DFT results

Crystal & Symmetry & lab value & Functional & Remark & Result \\
\hline
Cs2RbPF6 & Fm-3m & - & HSE06 & without LO-TO splitting & highest phonon wavenumber at q = 0 (without LO–TO splitting) 479 cm-1 \\
anti-rutile Ti$_2$N & - & a = 4.945, c = 3.034 Å (rutile), density 4.913 g/cm³ (X-ray density) & r2SCAN & - & lattice constant a 4.943 Å; lattice parameter c 3.028 Å; crystallographic density D$_x$ 4.927 g/cm3; nearest-neighbor distance averaged over all atoms 2.075 Å \\